Calculations on PdLaGeN (P4/nmm) with r2SCAN yield a ΔHf of -1.0 eV/atom.